Calculated properties

When Ag substituting for Mg in MgTe (F-43m) (1 in 27) is calculated with r2SCAN meta-GGA, the net spin magnetization integrated over the cell is 1 μ_B and the max. atomic spin moment ms is 0.119 μ_B.
When a niobium-on-scandium substitution (8-fold site) in Sc₅Ge₃ (P6₃/mcm) (5% Nb) is calculated with WC, the N(E) within ~0.4 eV of EF is 0.710 states/eV per atom.
When a neutral gallium antisite on the aluminum site in AlGaMg₃N₄ (Cc) (36-atom cell, from the pure elements) is calculated with PET-OMat-S (machine-learned potential), the defect formation enthalpy ΔHf is 2.0 eV.
When a neutral potassium interstitial in ZnK₂Te₂ (C2/c) (30-atom cell, from the pure elements) is calculated with PET-OMat-S+D3(BJ) (machine-learned potential), the defect formation enthalpy ΔHf is 0.4 eV.
When a molybdenum-on-titanium substitution in Al₃Ni₂Ti (P4/mmm) (1 in 4) is calculated with HSE06 hybrid DFT, the N(E) within ~0.4 eV of EF is 0.343 states/eV per atom.
We ran r2SCAN meta-GGA on the neutral nickel vacancy (site 2 of 2) in GaNi₆Ta (P6̄m2) (24-atom cell) and found that its average outward displacement of the defect's nearest neighbors is -0.019 Å and its greatest distance moved by any host atom is 0.097 Å.
We ran HSE06 hybrid DFT on InScLa (P4/nmm) and found that its N(E) within ~0.2 eV of EF is 1.222 states/eV per atom.
We ran HISS on the (100) NiRb₂As₂ surface (Cmcm) (13.5 Å film) and found that its E_vac − E_VBM is 3.0 eV.
When the (010) ZrHf₃C₂N₂ surface (C2/m) (8.1 Å film) is calculated with DFT (PBEsol), the N(E) within ~0.2 eV of EF is 0.327 states/eV per atom.
When Sr₂BaTeS₂ (Cc) is calculated with MACE-MPA-0 (machine-learned potential), the V/N is 33 Å³ per atom.
We ran GAM on Al substituting for Mg in MgHg2Zn2Te5 (I-4m2) (1 in 5) (remark: doubtful: it includes the strain energy of another functional's geometry) and found that its energy of substitution is 1.6 eV.
When Sc4Ni2ZnGa (R-3m) is calculated with DFT (PBEsol), the N(E) within ~0.4 eV of EF is 0.742 states/eV per atom.
When a platinum-on-cobalt substitution (site 5 of 5) in Co₅Rh₃Ru₄ (P3m1) (20% Pt) is calculated with DFT (PBEsol), the N(E) within ~0.4 eV of EF is 1.170 states/eV per atom, the spin polarisation of the electronic states near the Fermi level is 0.68 %, the net spin magnetization integrated over the cell is 5.838 μ_B and the max. atomic spin moment ms is 1.740 μ_B.
When the (110) Ga₄Co₅Mg surface (P4/mmm) (4.1 Å film) is calculated with PBEsol+DMFT, the largest long-lived d-shell local moment in the paramagnetic state is 0.899 μ_B, the max. d-shell μ_inst is 1.566 μ_B and the quasiparticle mass enhancement 1/Z is 2.485.
When a freestanding sheet of Sb₂STe₂ (R3̄m) (1 layer) is calculated with r2SCAN+D3(BJ), the formation energy per atom is -0.2 eV atom⁻¹.
When the (010) GdSeO₃Cl surface (Pnma) (7.0 Å film) is calculated with DFT (PBEsol), the surface energy is 0.4 J/m2.
When a chlorine-on-oxygen substitution (site 1 of 2) in TaCa₂Na₃O₆ (Fddd) (1 in 12) is calculated with DFT-LDA, the net spin magnetization integrated over the cell is 0.906 μ_B.
We ran rSCAN on AuRbTe (P6₃/mmc) (remark: doubtful: it includes the strain energy of another functional's geometry) and found that its formation energy per atom is -0.7 eV atom⁻¹.
When the (110) Zn₂OSe surface (I4̄2d) (3.6 Å film) is calculated with PBEsol+D3(BJ), the E_vac − E_VBM is 6.1 eV.
We ran r2SCAN meta-GGA on a platinum-on-copper substitution in Cu₂SrSi₂ (I4/mmm) (1 in 10) and found that its N(E) within ~0.4 eV of EF is 0.337 states/eV per atom.
We ran PET-OMAD-S (machine-learned potential) on the (100) GaInCu₂Se₂Te₂ surface (C2) (8.8 Å film) and found that its surface energy is 0.6 J/m2.
We ran DFT (PBEsol) on the (11-20) surface of CdGaSbTe (R3m) (8.8 Å film) and found that its E_vac − E_VBM is 4.9 eV.
We ran DFT (PBEsol) on a copper-on-cadmium substitution in Zn₃CdO₄ (Pmn2₁) (1 in 4) and found that its net spin magnetization integrated over the cell is 1.016 μ_B and its max. atomic spin moment ms is 0.552 μ_B.
We ran r2SCAN+D3(BJ)-ATM on the neutral oxygen vacancy in Cu₇CaO₁₂ (Im3̄) (40-atom cell) and found that its N(E) within ~0.4 eV of EF is 0.423 states/eV per atom.
We ran MS0 on the (100) surface of ZrCoCu2 (I4/mmm) (5.4 Å film) and found that its total magnetic moment per atom is 0.2 μB/atom.
We ran DFT (PBEsol) on the (110) YKFr₂Br₆ surface (Fm3̄m) (16.5 Å film) and found that its CBM depth below vacuum is 2.2 eV.
When the (10-10) surface of PbSe (P63/mmc) (7.3 Å film) is calculated with HSE12+SOC (remark: doubtful: it includes the strain energy of another functional's geometry), the surface energy is 0.2 J/m2.
We ran r2SCAN meta-GGA on a neutral tin antisite on the copper site in SnCuAg₂Te₄ (I4̄2m) (32-atom cell) and found that its N(E) within ~0.4 eV of EF is 0.282 states/eV per atom.
When the (101) Sc₂Sr₂BaO₆ surface (I4/mmm) (12.0 Å film) is calculated with r2SCAN+D3(BJ)-ATM, the CBM depth below vacuum is 1.6 eV.
When the neutral potassium vacancy (site 2 of 2) in Nb₂TiK₃O₉ (P3̄m1) (30-atom cell) is calculated with rVV10, the N(E) within ~0.4 eV of EF is 0.464 states/eV per atom.
We ran HSE06 hybrid DFT on a (100)-oriented film of Al₂Ti₂Hf (about 7 Å thick (on the ordered crystal's own axes), with Mg for the outermost Al) and found that its calculated VBM–CBM gap is 0.0 eV.
When Y₆SiS₅ (C2/m) is calculated with rev-vdW-DF2 (remark: doubtful: it includes the strain energy of another functional's geometry), the formation energy per atom is -2.1 eV atom⁻¹.